Simulation summary

the TiAuAl(112̄0) surface [P6̄m2, hexagonal] (t_film = 4.3 Å) was studied in r2SCAN, where its work function equals 4.63 eV. Within PBEsol, the (100) surface of YPd7Si2 [I4/mmm] (8.0 Å film) is found to have a work function of 4.46 eV. The (001) surface of uranium dodecaboride (UB₁₂) [Fm3̄m, cubic] (t_film = 7.4 Å) was studied in r²SCAN+rVV10, where its work function equals 5.30 eV. In the lab, UB12 (Fm-3m) shows a work function of 2.96 eV (298 K). Within mBEEF, the AlNbC₂(112̄0) surface [R3̄m, rhombohedral] (t_film = 9.3 Å) is found to have a work function of 4.40 eV. Within r²SCAN+rVV10, the Co₃Zn(112̄0) surface [P6̄m2, hexagonal] (t_film = 3.8 Å) is found to have a work function of 4.40 eV. Within HSE06, the Fe₂Rh₃Cu(101̄0) surface [P3̄m1, trigonal] (t_film = 7.2 Å) (remark: doubtful: the cells may differ in a second way, such as a distortion that only some of them made, so their differences needn't come from the stated change) is found to have a work function of 4.58 eV. the ordered Sn₀.₂₅Ge₀.₇₅(112̄0) surface [R3̄, rhombohedral] (t_film = 10.3 Å) was studied in r2SCAN, where its work function equals 4.68 eV. the TaRhNiCu(100) surface [I4̄m2, tetragonal] (t_film = 7.6 Å) was studied in rMS-RPBEl, where its work function equals 4.45 eV. the Zr₃Pd₅(110) surface [P4/mmm, tetragonal] (t_film = 4.9 Å) was studied in HSE06, where its work function equals 3.96 eV. the TiCo(100) surface [Pnma, orthorhombic] (t_film = 10.4 Å) was studied in r2SCAN, where its work function equals 3.37 eV. Within PBEsol, the TaMoB(001) surface [Cmcm, orthorhombic] (t_film = 6.3 Å) is found to have a work function of 3.98 eV. Within HSE06, the (100) surface of TiAgAl2 [I-4m2] (7.8 Å film) is found to have a work function of 4.14 eV. the CrFeSb₄(110) surface [P2/m, monoclinic] (t_film = 8.3 Å) was studied in HSE06, where its work function equals 4.68 eV. the Ta₂CoSi₂(100) surface [C2/m, monoclinic] (t_film = 8.4 Å) was studied in HSE06, where its work function equals 4.22 eV. the NpRu₂Si₂(100) surface [I4/mmm, tetragonal] (t_film = 4.1 Å) was studied in v2-sregTM, where its work function equals 4.57 eV. the La₂WMoC₃(010) surface [Cm, monoclinic] (t_film = 5.1 Å) was studied in r2SCAN, where its work function equals 2.75 eV.